Calculated properties

r²SCAN+U predicts that RbVBP2O8(OH) in P2_1/c has a mean spins with what they induce (V) of 2 μB.
r²SCAN gives Ca2LuSe3 in P-3m1 a states at the Fermi level of 0.22 per eV per atom.
r²SCAN gives HfRu2RhB in P4/mmm a nearest neighbours (Rh–B) of 2.02 Å, a nearest neighbours (Ru–B) of 2.05 Å and a nearest neighbours (Hf–Ru) of 2.88 Å.
r²SCAN + SOC gives MgNb2Co3Sb3 in Cc a valence spin splitting of 6 meV, a conduction spin splitting of 0.00 meV and a conduction spin splitting coefficient α of 0.09 eV Å.